bixbyite indium oxide (space group Ia-3), zinc-zinc pair (ZnIn–ZnIn), charge -1, spin 1/2, on the In site with 6 O at a mean 2.18 Å and the In site with 6 O at a mean 2.19 Å, about C1 symmetry, nucleus: In with 6 O at 2.13 to 2.25 Å, 2.25 Å from the atom with the most spin; DD-PBE0 on HSE06 geometries (remark: this charge is never the stable one); quadrupole coupling eQVzz/h of ¹¹⁵In 164 MHz; net spin on the atom (in its Voronoi cell) -0.005 electrons
InGaZnO4 (space group P2/m), Tc on Ga's site, Ga and Zn ordered in rows, charge +1, spin 3/2, about Cs symmetry, nucleus: In with 6 O at 2.13 to 2.23 Å, 3.66 Å from the atom with the most spin, mean of 2 alike; HSE06 (remark: the sign means little, as η is near 1); quadrupole coupling eQVzz/h of ¹¹⁵In 158 MHz; field-gradient asymmetry η 0.96
monoclinic hafnium oxide (space group P21/c), indium-hydrogen pair (In_Hf–H_i), charge -1, spin 1/2, about C1 symmetry, nucleus: In with 7 O at 2.09 to 2.37 Å, part of the defect, 4.22 Å from the atom with the most spin; DD-PBE0 on HSE06 geometries (remark: this charge is never the stable one); quadrupole coupling eQVzz/h of ¹¹⁵In 132 MHz; net spin on the atom (in its Voronoi cell) 0.000 electrons
wurtzite GaN (space group P63mc), In on Ga's site next to Mn on Ga's site, charge +1, spin 3/2, about C1 symmetry, nucleus: In with 4 N at 2.09 to 2.16 Å, part of the defect, 3.21 Å from the atom with the most spin; HSE06; quadrupole coupling eQVzz/h of ¹¹⁵In 119 MHz; field-gradient asymmetry η 0.30; net spin on the atom (in its Voronoi cell) 0.005 electrons; net s spin on the atom (in its PAW sphere) 0.004 electrons; net p spin on the atom (in its PAW sphere) 0.004 electrons; net d spin on the atom (in its PAW sphere) -0.001 electrons
cassiterite (tin dioxide), aluminum-indium pair (AlSn–InSn), charge -1, spin 1/2, about Cs symmetry, nucleus: In with 6 O at 2.11 to 2.31 Å, part of the defect, 2.31 Å from the atom with the most spin; PBEsol on HSE06 geometries; quadrupole coupling eQVzz/h of ¹¹⁵In 139 MHz; net spin on the atom (in its Voronoi cell) -0.004 electrons